DFT results

| Crystal | Symmetry | Case | Method | Remark | Binding energy (positive if they attract) (Mg_Hf(-1) + Mg_Hf(-1) → Mg_Hf–Mg_Hf(-2)) [eV] |
|---|---|---|---|---|---|
| HfZrO4 | Pc | Mg on Hf's site next to Mg on Hf's site, an ordered alloy | PBE0 | the host may rearrange around Mg_Hf–Mg_Hf(-2) | 1.28 |